DFT results

2H-molybdenum(IV) selenide (P63/mmc, no. 194), iodine-for-selenium substitution (ISe)
functional: r2SCAN+rVV10
Q_Bader(I), q = +1: -0.16 e
Q_Bader(I), q = 0: -0.23 e
Q_Bader(I), q = -1: -0.29 e